Simulation summary

We ran HISS on the (110) surface of Co3Pt2Ni4 in C2/m (9.7 Å film) (remark: doubtful: the cells may be in different spin or electronic states, so their differences needn't come from the stated change) and found that its density of states within about 0.2 eV of the Fermi energy is 0.222 states/eV per atom, its DOS spin polarization near EF is -11.63 % and its largest atomic spin magnetic moment is 2.531 Bohr magnetons. When a neutral tantalum vacancy in TaSi3C4 in Amm2 (32-atom simulation cell, with respect to the elemental phases) is calculated with r2SCAN+SOC (remark: doubtful: it includes the strain energy of another functional's geometry), the ΔEf is 2.22 eV. We ran HSEsol on the (0 0 1) facet of gallium(II) oxide (GaO) in P41212 (slab thickness = 11.2 Å) and found that its workfunction is 5.35 eV. We ran r2SCAN meta-GGA on Cd substituting for Sn (next to 6 In and 6 Sn) in In7Sn5 in Pmm2 (1 in 15) and found that its substitution energy E_sub is -0.17 eV. When a neutral nitrogen vacancy (next to 2 Hf and 4 Ti) in HfTi3N4 in I4/mmm (32-atom simulation cell, with respect to the elemental phases) is calculated with MS-B86bl (remark: doubtful: it includes the strain energy of another functional's geometry), the ΔEf is 2.68 eV. When Ta substituting for Hf in Ba3Hf2ZrO9 in P-3m1 (1 in 6) is calculated with r2SCAN meta-GGA, the substitution energy E_sub is 2.80 eV. When Au3SnSb2 in I4/mmm is calculated with PET-MAD-S 1.6 (machine-learned potential), the wavenumber of the lowest-lying optical phonon at the Brillouin zone centre (negative if imaginary) is 14.87 cm^-1. We ran HISS on a SrLaCoH6(1 1 0) slab in F-43m (slab thickness = 10.3 Å) (remark: doubtful) and found that its ionization energy is 3.15 eV.